## MgHg2 (space group I4/mmm)
DFT (PBEsol) results
formation energy: -0.2 eV per atom
measured: formation enthalpy = -60.5 kJ/mol (298 K, Knudsen effusion mass spectrometry)